Calculations on monoclinic Ta$_{2}$WMo$_{8}$ (space group C2/m, monoclinic) with DFT (PBEsol) yield a softest optical mode frequency at q = 0 (negative if unstable) of 102.3 cm⁻¹.
Calculations on tetragonal MgAg$_{2}$TiS$_{4}$ (space group I$\bar{4}$, tetragonal) with DFT (PBEsol) yield a softest optical mode frequency at q = 0 (negative if unstable) of 31.21 cm⁻¹.
Calculations on monoclinic ScAlO$_{3}$ (space group P2$_{1}$/m, monoclinic) with rigid-ion Morse (force field) yield a softest optical mode frequency at q = 0 (negative if unstable) of 130.0 cm⁻¹.
With r2SCAN meta-GGA, we obtain for tetragonal Mn$_{2}$FeNi (space group I$\bar{4}$m2, tetragonal) (remark: doubtful) a softest optical mode frequency at q = 0 (negative if unstable) of 70.24 cm⁻¹.
With rVV10, we obtain for trigonal PtPdTe$_{3}$Se (space group P3m1, trigonal) a softest optical mode frequency at q = 0 (negative if unstable) of 35.83 cm⁻¹.
Calculations on rhombohedral MgSnGe$_{2}$O$_{6}$ (space group R3, rhombohedral) with vdW-DF2 yield a softest optical mode frequency at q = 0 (negative if unstable) of 78.33 cm⁻¹.
Calculations on monoclinic InAlTe$_{3}$ (space group P2$_{1}$/c, monoclinic) with PET-OMAD-S (machine-learned potential) yield a softest optical mode frequency at q = 0 (negative if unstable) of 19.71 cm⁻¹.
Calculations on tetragonal ZrTiCu (space group P4/nmm, tetragonal) with DFT (PBEsol) yield a softest optical mode frequency at q = 0 (negative if unstable) of 84.07 cm⁻¹.
Calculations on rhombohedral Al$_{5}$PAsSb$_{3}$ (space group R3m, rhombohedral) with DFT (PBEsol) yield a softest optical mode frequency at q = 0 (negative if unstable) of 39.18 cm⁻¹.
Calculations on Fe7Ni2 (space group P-3m1) with DFT (PBEsol) yield a softest optical mode frequency at q = 0 (negative if unstable) of 131.8 cm⁻¹.
Calculations on tetragonal Mg$_{5}$Ni (space group P4/mmm, tetragonal) with EAM (force field) (remark: doubtful: it relaxed to a cell whose proportions differ from the given one's by over 8%) yield a softest optical mode frequency at q = 0 (negative if unstable) of 78.94 cm⁻¹.
Calculations on hexagonal TiNbMo$_{2}$N$_{4}$ (space group P$\bar{6}$m2, hexagonal) with DFT (PBEsol) yield a softest optical mode frequency at q = 0 (negative if unstable) of 137.9 cm⁻¹.
With r2SCAN meta-GGA, we obtain for Sr4CaZn (space group P4/mmm) a softest optical mode frequency at q = 0 (negative if unstable) of 36.81 cm⁻¹.
With SevenNet-l3i5 (machine-learned potential), we obtain for BaGdO2 (space group R-3m) a softest optical mode frequency at q = 0 (negative if unstable) of 59.16 cm⁻¹.
Calculations on monoclinic Zr$_{2}$Ti$_{3}$Si$_{4}$ (space group P2$_{1}$/c, monoclinic) with MACE-MPA-0 (machine-learned potential) yield a softest optical mode frequency at q = 0 (negative if unstable) of 134.8 cm⁻¹.
With PET-MAD-S 1.6 (machine-learned potential), we obtain for orthorhombic Ti$_{3}$VC$_{3}$ (space group Cmcm, orthorhombic) a softest optical mode frequency at q = 0 (negative if unstable) of 166.7 cm⁻¹.
Calculations on Mn2Sn3O8 (space group C2/m) with MACE-MPA-0 (machine-learned potential) yield a softest optical mode frequency at q = 0 (negative if unstable) of 104.2 cm⁻¹.
With DFT (PBEsol), we obtain for rhombohedral RhCo$_{3}$Pt (space group R3m, rhombohedral) a softest optical mode frequency at q = 0 (negative if unstable) of 69.52 cm⁻¹.
With MACE-MPA-0 (machine-learned potential), we obtain for Cd2ZnSeTe2 (space group Cm) a softest optical mode frequency at q = 0 (negative if unstable) of 39.86 cm⁻¹.
With PET-OMat-S (machine-learned potential), we obtain for In2AuCoSb2 (space group R-3m) a softest optical mode frequency at q = 0 (negative if unstable) of 55.47 cm⁻¹.
Calculations on LaNiCuAl2 (space group P4/nmm) with SevenNet-0 (machine-learned potential) yield a softest optical mode frequency at q = 0 (negative if unstable) of 51.08 cm⁻¹.
Calculations on tetragonal Zr$_{8}$Bi (space group I4/mmm, tetragonal) with DFT (PBEsol) yield a softest optical mode frequency at q = 0 (negative if unstable) of 37.37 cm⁻¹.
With PET-OMAD-S (machine-learned potential), we obtain for hexagonal V$_{4}$InAlC$_{2}$ (space group P$\bar{6}$m2, hexagonal) a softest optical mode frequency at q = 0 (negative if unstable) of 86.48 cm⁻¹.
Calculations on monoclinic NbW$_{4}$ (space group C2/m, monoclinic) with DFT (PBEsol) yield a softest optical mode frequency at q = 0 (negative if unstable) of 131.7 cm⁻¹.